Computed values

* pucherite (bismuth orthovanadate): rMS-RPBEl (remark: doubtful: it includes the strain energy of another functional's geometry) ΔHf -1.74 eV per atom
* Y5Ga3Ge in Cm: DFT-r2SCAN ΔHf -0.76 eV per atom
* platinum palladium boride Pt₂PdB in Cmcm: MACE-MPA-0 (machine-learned potential) ΔHf -0.24 eV per atom
* Al₂InSi₃C₃N₃ in P31m: RPA@r2SCAN ΔHf -0.69 eV per atom
* sodium lithium ruthenium oxide Na₄LiRuO₄ in C2: SevenNet-0 (machine-learned potential) ΔHf -1.26 eV per atom
* hafnium titanium vanadium nitride Hf₂Ti₂VN₅ in R-3m: DFT-r2SCAN (remark: doubtful: it includes the strain energy of another functional's geometry) ΔHf -1.78 eV per atom
* Sn₂Ge₆Se₃Te₅ in Pm: DFT-r2SCAN ΔHf -0.12 eV per atom
* Ca₃MgS₃O in Amm2: DFT-PBEsol ΔHf -2.16 eV per atom
* HgZnSTe in P2: rVV10 ΔHf -0.27 eV per atom
* Pd-Ag-Hg compound Pd₃Ag₂Hg₂ in C2/c: DFT-r2SCAN ΔHf -0.14 eV per atom
* Zn₄SiGe₃As₈ in C2: SevenNet-l3i5 (machine-learned potential) ΔHf -0.15 eV per atom
* strontium titanium ruthenium oxide Sr₂TiRuO₆ in Fm-3m: DFT-r2SCAN ΔHf -2.77 eV per atom
* tantalum niobium molybdenum sulfide Ta₂NbMo₂S₁₀ in Cm: r2SCAN+D3(BJ) ΔHf -1.20 eV per atom
* Ba-Sr-Ag compound Ba₂SrAg in Pnma: DFT-r2SCAN ΔHf -0.13 eV per atom
* Ta-Nb-Mo-Mn compound TaNbMoMn in F-43m: DFT-PBEsol ΔHf -0.14 eV per atom
* TaSn₃S₆Se₂ in Pm: optB86b-vdW (remark: doubtful: it includes the strain energy of another functional's geometry) ΔHf -0.63 eV per atom
* sodium silver indium chloride NaAg₂InCl₆ in R3: MS1 (remark: doubtful: it includes the strain energy of another functional's geometry) ΔHf -1.01 eV per atom
* Sc-Ru-Rh compound Sc₅Ru₄Rh in P4/mmm: DFT-PBEsol ΔHf -0.61 eV per atom
* Sr-Zn-In-Ga compound Sr₂Zn₂In₃Ga₃ in C2: r2SCAN+SOC ΔHf -0.41 eV per atom
* lanthanum tin selenide La₂SnSe₅ in Pbam: DFT-HSE06 (remark: doubtful: it includes the strain energy of another functional's geometry) ΔHf -1.58 eV per atom
* Sr-Ag-Al compound SrAgAl₆ in P4/mmm: PET-OMAD-S (machine-learned potential) ΔHf -0.14 eV per atom
* SrMg2AsP in Cmmm: DFT-HSE06 ΔHf -0.96 eV per atom
* ZrTi2SnSe8 in C2/m: r2SCAN+D3(BJ) ΔHf -1.10 eV per atom
* TiSnSSe3 in Cm, sheet, 1 layer: rVV10 ΔHf -0.61 eV per atom
* Sc6O4N in C2: OFR2 ΔHf -2.64 eV per atom
* potassium silver gold telluride K₂AgAuTe₂ in P-6m2: BEEF-vdW (remark: doubtful: it includes the strain energy of another functional's geometry) ΔHf -0.67 eV per atom
* V-Cr-Pt compound VCr₃Pt₁₂ in Im-3m: DFT-r2SCAN ΔHf -0.40 eV per atom
* tantalum niobium carbide Ta₇NbC₈ in R-3m: PET-OMat-S (machine-learned potential) ΔHf -0.63 eV per atom
* Cu2HfSSe2 in C2/m: DFT-HSE06 ΔHf -0.95 eV per atom
* tungsten nickel phosphide WNiP in P-62m: DFT-HSE06 ΔHf -0.38 eV per atom
* Sc-Ag-Ga compound ScAgGa in P6₃/mmc: r2SCAN+rVV10 ΔHf -0.47 eV per atom
* rubidium silver chloride RbAgCl₃ in C2/c: SevenNet-l3i5 (machine-learned potential) (remark: doubtful: it relaxed to a cell whose proportions differ from the given one's by over 8%) ΔHf -1.07 eV per atom